## Gd3RhIr2Sn3 [P-62m]
r²SCAN results
ΔE_f: -0.9 eV atom⁻¹

## MoHg2P2S2 [P3m1]
r2SCAN+rVV10 results
theoretical density: 7.06 g/cm³
formation energy with respect to competing phases: 29 meV/atom

## NaCo4Se4 [Cmmm]
r²SCAN results
ΔE_f: -0.4 eV atom⁻¹

## NaVF3 [Imma]
r2SCAN+U results
ΔE_f: -3.0 eV atom⁻¹

## Mg2Ir3Ga [P-3m1]
r²SCAN results
ΔE_f: -0.5 eV atom⁻¹

## MnPt3Si [P4/nmm]
r²SCAN results
maximum atomic magnetic moment μ_max: 4.03 μ_B
magnetization: 0.00 T
abs(P(E_F)): 0.0 %
ferromagnetic stabilization energy relative to the lowest competing magnetic order: -139 meV per magnetic atom

## Ca2HgWO6 [P21/c]
r²SCAN results
magnetic moment per atom: 0.0 μ_B/atom

## Ti3SnV2S4 [P-6m2]
GGA-PBE results
bulk modulus B: 130 GPa

## MnSeS [Pmn21]
r²SCAN results
ΔE_f: -0.6 eV atom⁻¹

## Na5LiBi3 [C2]
r²SCAN results
theoretical density: 4.93 g/cm³
E_coh: 2.01 eV atom⁻¹
DOS at the Fermi level: 0.18 per eV per atom

## Rb2SrSnTe4 [I-42m]
a fit to the RPA's screening (on r2SCAN's bands) results
inverse range of the dielectric screening: 1.13 Å⁻¹

## Cs2Au3TlAs2 [R-3m]
r²SCAN results
r2SCAN-calculated ε_inf: 10.38

## Li15Mg2Si3 [R-3m]
GGA-PBE results
magnetic moment per atom: 0.0 μ_B/atom

## BaSc2F8 [C2/m]
HSE results
calculated E_gap: 8.0 eV

## NdPtSb [P63mc]
GGA-PBEsol results
remark: 4f moments left out
magnetic moment per atom: 0.0 μ_B/atom

## Ag2MgF4 [Cmmm]
HSE results
magnetic moment per atom: 0.0 μ_B/atom